Simulation summary

bare m-ZrO2(-111) surface, surface Zr atom (bonded to 6 O, and to F of the adsorbate; 1.3 Å below the adsorbate-free surface's top heavy atom) beside reacted HF (split into F (on Zr) and H (on O)), at a coverage of 0.75/nm² by r2SCAN ΔSCF on r2SCAN+rVV10 geometries (remark: its lab check passed, but had no case like this; other products may be lower; less sure for a transition metal in a compound) -> Zr 3d5/2 BE shift from the substrate signal 0.14 eV, Zr 3d5/2 XPS shift due to initial-state effects, measured from the substrate's own peak -0.03 eV, final-state (screening) contribution to the Zr 3d5/2 binding energy shift from the substrate line 0.17 eV